SnSi3C in No. 44, (0 1 0) slab, 3.8-Å-thick slab; r2SCAN+SOC; specific surface energy 1.12 J/m2
Ti2Ru3Sb2 in R3m, (11-20) surface, 10.9 Å film; r2SCAN; specific surface energy 1.81 J/m2
LuSeO3F in P21/m, (100) surface, 8.5 Å film; SevenNet-l3i5 (machine-learned potential); specific surface energy 0.46 J/m2
YbTaO4 in No. 13, (0 1 0) slab, 16.0-Å-thick slab; r2SCAN; specific surface energy 0.81 J/m2
Pt7Ag2 in No. 162, (0001) slab, 6.9-Å-thick slab; HSE06 (remark: doubtful: it includes the strain energy of another functional's geometry); specific surface energy 1.39 J/m2
PdAu2Zn6 in No. 12, (1 0 0) slab, 4.2-Å-thick slab; PBEsol; specific surface energy 1.29 J/m2
MgSnCoF6 in No. 149, (11-20) slab, 5.3-Å-thick slab; HSE06; specific surface energy 0.31 J/m2
Y3Sc2 in No. 166, (11-20) slab, 6.8-Å-thick slab; HSEsol (remark: doubtful: it includes the strain energy of another functional's geometry); specific surface energy 1.21 J/m2
CuAl2-type Cr2B, (1 0 0) slab, 7.6-Å-thick slab; r2SCAN (remark: doubtful); specific surface energy 3.65 J/m2
LaBiO3 in No. 62, (1 0 0) slab, 12.9-Å-thick slab; LDA (remark: doubtful: it includes the strain energy of another functional's geometry); specific surface energy 0.81 J/m2
Tl2ReCl6 in Fm-3m, (111) surface, 5.6 Å film; BLYP (remark: not the ground state; doubtful: it includes the strain energy of another functional's geometry); specific surface energy 0.04 J/m2
Rb2ZrCl2I4 in C2/m, (001) surface, 19.2 Å film; PBEsol; specific surface energy 0.06 J/m2
Y2IrSi in No. 38, (0 1 0) slab, 6.2-Å-thick slab; PBEsol; specific surface energy 1.48 J/m2
BaAu2GaAl in No. 129, (1 0 0) slab, 9.2-Å-thick slab; MACE-MPA-0 (machine-learned potential); specific surface energy 0.63 J/m2
LiCo6Ge6 in No. 191, (10-11) slab, 11.2-Å-thick slab; PBEsol; specific surface energy 1.84 J/m2
Ti2NbB4 in Immm, (010) surface, 8.1 Å film; r2SCAN+SOC (remark: doubtful: it includes the strain energy of another functional's geometry); specific surface energy 3.86 J/m2
WPt2 in No. 63, (0 0 1) slab, 9.0-Å-thick slab; WC (remark: doubtful: it includes the strain energy of another functional's geometry); specific surface energy 2.48 J/m2
Zr2In in C2/m, (001) surface, 13.8 Å film; r2SCAN; specific surface energy 1.52 J/m2
Be2ZnTe3 in No. 9, (0 1 0) slab, 6.1-Å-thick slab; r2SCAN; specific surface energy 0.41 J/m2
HfZrSn in No. 62, (1 0 0) slab, 11.7-Å-thick slab; r2SCAN+SOC (remark: doubtful: it includes the strain energy of another functional's geometry); specific surface energy 1.72 J/m2
ordered Sn0.8Ge0.2Te in No. 166, (11-20) slab, 4.4-Å-thick slab; PET-MAD-S 1.6 (machine-learned potential); specific surface energy 0.18 J/m2
ZrTa2C in No. 65, (1 0 0) slab, 7.2-Å-thick slab; HSE06 (remark: doubtful: it includes the strain energy of another functional's geometry); specific surface energy 2.36 J/m2
Cs2WBr6 in No. 225, (1 1 0) slab, 11.2-Å-thick slab; PBEsol; specific surface energy 0.11 J/m2
Ti2TaW2Mo4 in C2/m, (100) surface, 19.1 Å film; PBEsol; specific surface energy 3.33 J/m2